First-principles data

CaP2GeO6 (R-3) by DFT-PBEsol (remark: doubtful: the cell's symmetry or starting geometry may have kept it from a lower structure) -> C$_{44}$ 32.25 GPa
Ti8Ru3Ag (P4/mmm) by PET-OMat-S (machine-learned potential) -> C$_{44}$ 69.84 GPa, Poisson's ratio (Hill) 0.291, polycrystalline longitudinal sound velocity 5.767 km s⁻¹, v$_{t}$ (polycrystal) 3.133 km s⁻¹, Θ$_{D}$ (elastic) 413.9 K
rhombohedral MgMn$_{4}$S$_{3}$Se$_{2}$ (#160), in the unit cell of MgCd$_{4}$S$_{3}$Se$_{2}$ by DFT-PBEsol -> C$_{44}$ 15.54 GPa, highest spin moment of any atom 4.476 Bohr magnetons, Poisson's ratio (Hill) 0.292, polycrystalline longitudinal sound velocity 4.324 km s⁻¹, v$_{t}$ (polycrystal) 2.343 km s⁻¹, Θ$_{D}$ (elastic) 264.2 K
cubic MgLuCu$_{2}$ (#225) by DFT-r2SCAN -> C$_{44}$ 36.66 GPa, Poisson's ratio (Hill) 0.326, polycrystalline longitudinal sound velocity 3.969 km s⁻¹, v$_{t}$ (polycrystal) 2.017 km s⁻¹, Θ$_{D}$ (elastic) 260.9 K